Q: What does GGA-PBEsol give for tetragonal Sr2CaHf3O9 (P4/mmm, no. 123)?
A: The average electron effective mass is 0.47 m_0.

Q: What does PET-OMat-S (machine-learned potential) give for NbW2C2N (P3m1) (+3% biaxial strain in the (0001) plane)?
A: The E_strained − E_unstrained is 44.43 meV per atom and the ⟨σ_∥⟩ (tension positive) is 20.71 GPa.